clean (001) face of ZrO2 in the monoclinic phase, surface Zr atom (bonded to 4 O, and to O of the adsorbate; 0.8 Å below the adsorbate-free surface's top heavy atom) beside reacted EtOH (split into C2H5O (on Zr) and H (on O)), adsorbed at an areal density of 0.93/nm² | r2SCAN+rVV10 (remark: the surface is metastable, as it has a lower form; other products may be lower) | shortest bond length Zr-O: 1.94 Å | longest bond length Zr-O: 2.28 Å | bond length Zr-O (to the adsorbate): 1.97 Å